* hafnia (space group Pca21), tantalum incorporated on the hafnium sublattice adjacent to an interstitial hydrogen atom, charge -1, spin 1/2, about C1 symmetry, nucleus: Hf with 7 O at 2.04 to 2.25 Å, 3.4 Å from the atom with the most spin: r2SCAN on HSE06 geometries (remark: the electron may be partly the host's own) ∫(ρ↑ − ρ↓) dV over the atom's Voronoi cell 0.009 electrons
* 3C-silicon carbide (space group F-43m), gold incorporated on the silicon sublattice, 3C polytype, charge 0, spin 3/2, about Td symmetry, nucleus: Si with 4 C at 1.88 to 1.89 Å, 6.18 Å from the atom with the most spin, mean of 12 alike: r2SCAN on HSE06 geometries ∫(ρ↑ − ρ↓) dV over the atom's Voronoi cell 0.004 electrons
* HZO (space group Pc), tungsten incorporated on the hafnium sublattice adjacent to interstitial oxygen, polar orthorhombic phase, Hf and Zr in alternate (001) planes, charge +1, spin 1/2, about C1 symmetry, nucleus: W with 7 O at 1.91 to 2.10 Å, part of the defect, 1.95 Å from the atom with the most spin: PBEsol on HSE06 geometries (remark: this charge is never the stable one) ∫(ρ↑ − ρ↓) dV over the atom's Voronoi cell -0.021 electrons
* diamond cubic silicon (space group Fd-3m), silver at a substitutional site, charge +1, spin 1, about Cs symmetry, nucleus: Si with 4 Si at 2.34 to 2.38 Å, 6.09 Å from the atom with the most spin: PBEsol on HSE06 geometries (remark: the ground state is unsure) ∫(ρ↑ − ρ↓) dV over the atom's Voronoi cell 0.020 electrons